Simulation summary

1. α-GaN, interstitial Ir, charge 0, spin 1/2, about Cs symmetry, nucleus: Ga with 4 N at 1.91 to 2.06 Å and 1 Ir at 2.43 Å, 2.43 Å from the atom with the most spin, mean of 2 alike: HSE06 (remark: the isotropic part lacks core polarization) Fermi contact term for ⁶⁹Ga -102 MHz, ⁶⁹Ga anisotropic hyperfine parameter b (A∥ = a + 2b) 4.92 MHz
2. Si(001)/SiO$_{2}$/Hf$_{0.5}$Zr$_{0.5}$O$_{2}$ stack, Hf atom (bonded to 5 O at 1.98 to 2.48 Å; 1.9 Å from the defect's centre; 0.8 Å into the amorphous SiO2 from the SiO2/Hf0.5Zr0.5O2 interface nearest the channel's lower face) at an O vacancy (charge 0; 0.1 Å into the amorphous SiO2 from the SiO2/Hf0.5Zr0.5O2 interface nearest the channel's lower face) in a stack: PBEsol ΔSCF on HSE06 geometries (remark: atoms' shifts narrowly missed their lab check; one small model of the interface; without the defect, a final state kept from drawing electrons into an empty level; a final state kept from drawing electrons into an empty level; the frozen core made Hf's shifts 21% too large in test molecules) Hf 4f core-level shift (CLS) referenced to the same atom in the defect-free cell -0.92 eV, initial-state part of the defect-induced Hf 4f BE shift (same atom, with vs. without the defect) -0.48 eV, final-state relaxation contribution to the Hf 4f BE shift vs. the same atom with no defect -0.44 eV